Simulation summary

We ran WC on CoNiPt₂ in No. 25 (remark: doubtful: it includes the strain energy of another functional's geometry) and found that its E_rel (reference: Pmmm ordering, 17% unlike pairs) is -4.497 meV per atom.